Computed values

r2SCAN predicts that a neutral Ni-on-P antisite defect in CeNi2P2 (space group I4/mmm, #139) (relative to the pure elements, supercell of 25 atoms) has an E_f of 1.51 eV.

optB88-vdW predicts that a neutral Ta-on-Ge antisite defect in Ta4AlGe (space group I422, #97) (relative to the pure elements, supercell of 24 atoms) (remark: doubtful: it includes the strain energy of another functional's geometry) has an E_f of 2.89 eV.

PET-OMat-S (machine-learned potential) gives the neutral Cu vacancy (next to 6 Au, 4 Cu and 2 Pt) in PtAu5Cu6 (space group Immm, #71) (relative to the pure elements, supercell of 36 atoms) an E_f of 0.72 eV.

rVV10 gives the neutral Fe vacancy in FeCl4 (space group Cmmm, #65) (40-atom supercell, Fe-rich conditions) an E_f of 4.23 eV.

LDA predicts that the neutral P vacancy (site 3 of 4) in ordered AlP0.8Sb0.2 (space group Cm, #8) (relative to the pure elements, supercell of 30 atoms) (remark: doubtful: it includes the strain energy of another functional's geometry) has an E_f of 4.42 eV.

PET-OMAD-S (machine-learned potential) gives the neutral Pt vacancy in Ca2PtAl3 (space group P63/mmc, #194) (relative to the pure elements, supercell of 36 atoms) an E_f of 4.13 eV.

HSE06 predicts that the neutral Ti vacancy (site 2 of 4) in ordered Zr0.125Ti0.875N (space group Cmmm, #65) (relative to the pure elements, supercell of 32 atoms) (remark: doubtful: it includes the strain energy of another functional's geometry) has an E_f of 3.62 eV.

HSE06 gives a neutral native Cd interstitial in Cd2OS (space group P3m1, #156) (relative to the pure elements, supercell of 36 atoms) (remark: doubtful: it includes the strain energy of another functional's geometry) an E_f of 1.75 eV.

PET-MAD-S 1.6 (machine-learned potential) predicts that a neutral Zn-on-La antisite defect in BaLa2Zn3 (space group P4/mmm, #123) (relative to the pure elements, supercell of 24 atoms) has an E_f of 0.77 eV.

SevenNet-0 (machine-learned potential) gives a neutral native Mo interstitial in W2Mo2STe7 (space group P1, #1) (relative to the pure elements, supercell of 24 atoms) (remark: doubtful: it includes the strain energy of another functional's geometry) an E_f of 2.21 eV.

MACE-MPA-0 (machine-learned potential) predicts that a neutral H interstitial defect in Hf2ZrCo4Si4 (space group Immm, #71) (relative to the pure elements, supercell of 33 atoms) has an E_f of 0.10 eV.

PBEsol gives the neutral Se vacancy in Sc2AsSe (space group P4/mmm, #123) (relative to the pure elements, supercell of 32 atoms) an E_f of 3.91 eV.